DFT results

* HfGeSiN4 (space group Cc): DFT-PBEsol m_e* 0.35 m0
* SrAu2O4 (space group I41/a), neutral O interstitial, 28-atom cell, from the pure elements: DFT-PBEsol energy of formation 1.42 eV
* TaZrTe2S2 (space group P2/m): PET-OMat-S (machine-learned potential) (remark: doubtful: it includes the strain energy of another functional's geometry) E_mix (ref. TaZrS4 and TaZrTe4, both P2/m) 16.73 meV per atom
* Sn2F3I(1 1 0) surface (space group Cmcm), film thickness 8.1 Å: PBEsol+D3 CBM depth below vacuum 2.70 eV
* Sn2PbS3 (space group P-3m1), (10-10) surface, 10.8 Å film: DFT-PBE CBM depth below vacuum 4.21 eV
* MoSi3C4(11-20) surface (space group P3m1), film thickness 7.8 Å: PET-OMAD-S (machine-learned potential) surface energy γ 2.37 J/m²
* Al2CS (space group R-3m), neutral C vacancy, 28-atom cell, from the pure elements: DFT-PBE (remark: doubtful: it includes the strain energy of another functional's geometry) energy of formation 2.08 eV
* HfSe2 (space group P63/mmc), sheet, 3 layers: PBE+D3(BJ) calculated bandgap energy 0.27 eV [measured: bulk HfSe2 (P-3m1): band gap = 1.1 eV]
* cubic zirconia: WC calculated bandgap energy 3.25 eV [measured: band gap = 5.8 eV (cubic fluorite, indirect)]
* hexagonal tungsten disilicide(0001) surface (space group P6222), film thickness 6.6 Å: DFT-PBE surface energy γ 1.99 J/m²
* cobalt (Co) (space group Fm-3m), (1 1 0) facet, film thickness 6.1 Å: DFT-PBE net spin moment 1.70 μ_B/atom
* zinc-blende cadmium sulfide (space group F-43m), selenium dopant on a sulfur site (Se_S), 1 out of 16: PBE+D3(BJ) (remark: doubtful: it includes the strain energy of another functional's geometry) substitution energy 0.31 eV
* Al3GaSb4 (space group P-43m): PET-OMat-S (machine-learned potential) bulk modulus 49 GPa
* Bi2BrI5 (space group Cm): PET-OMAD-S+D3(BJ) (machine-learned potential) lowest zone-center optical phonon frequency (negative if imaginary) 27.89 1/cm
* SiO2 (space group P21): RPBE calculated bandgap energy 5.96 eV [measured: SiO2 (α-quartz, P3121): band gap = 8.9 eV]
* TiVC2 (space group R-3m), neutral carbon self-interstitial (C_i), cell size N_atoms = 28: DFT (LDA) mean density of states in a window of roughly ±0.4 eV centred on E_F 0.357 states/eV per atom
* MoSeTe (space group R3m): PBE+D3(BJ) a 3.395 Å, unit-cell edge length c 19.72 Å, ρ 7.654 g/cc, mean nearest-neighbor separation 2.597 Å, average layer-to-layer distance 6.574 Å
* MoSSe (space group Cm): PBE+D3(BJ) average layer-to-layer distance 6.178 Å
* PbSnI6 (space group R3), sheet, 2-layer-thick film: r2SCAN+D3(BJ) cleavage energy E_cl 0.19 J/m²
* CdMnSSe (space group R3m), (11-20) surface, 7.6 Å film: DFT-PBEsol (remark: not the ground state) surface energy γ 0.60 J/m²
* WHf2VO8 (space group C222): DFT-PBEsol V/N 12.9 Å^3/atom
* TiNbAlC(11-20) surface (space group P-6m2), film thickness 7.7 Å: DFT-PBE work function Φ 3.44 eV
* Cd6ZnHgSe8 (space group P1): PBE+D3(BJ) directional harmonic mean hole mass ⟨1/m_h*⟩⁻¹ 0.145 m0
* In5GaP2As4 (space group Pm), lead dopant on an indium site (Pb_In) (site 3 of 5), 1 out of 10: DFT-PBE a 7.456 Å, unit cell dimension b 4.295 Å, unit-cell edge length c 10.51 Å, average bond length at the dopant site (4 nearest neighbors) 2.760 Å, change in cell volume per atom 1.860 %
* dinickel silicide (Ni2Si) (space group Fm-3m), neutral nickel vacancy defect (v_Ni), cell size N_atoms = 24: DFT-PBE (remark: doubtful) mean density of states in a window of roughly ±0.4 eV centred on E_F 0.552 states/eV per atom
* ScCu3In2O6 (space group C2/m), (010) surface, 14.8 Å film: DFT-HSE06 calculated bandgap energy 1.73 eV
* delafossite PtCoO2(11-20) surface, film thickness 7.0 Å: PBE+U (remark: doubtful: it includes the strain energy of another functional's geometry) surface energy γ 1.65 J/m²
* B1 yttrium bismuthide(0 0 1) surface, film thickness 18.7 Å: DFT-PBEsol mean density of states in a window of roughly ±0.2 eV centred on E_F 0.133 states/eV per atom
* Al4BP5 (space group Cm): PBE+D3 calculated bandgap energy 1.21 eV
* TiNiGeV (space group Pmn21), (100) surface, 4.2 Å film: optB86b-vdW mean density of states in a window of roughly ±0.2 eV centred on E_F 1.197 states/eV per atom
* ilmenite cadmium metastannate(0001) surface (space group R-3), film thickness 15.0 Å: DFT-PBEsol surface energy γ 0.59 J/m²
* LaScTa2O8 (space group Cm), neutral oxygen self-interstitial (O_i), cell size N_atoms = 24: DFT-r2SCAN calculated max. energy gap near E_F 3.665 eV, calculated electronic gap between occupied and empty levels 3.665 eV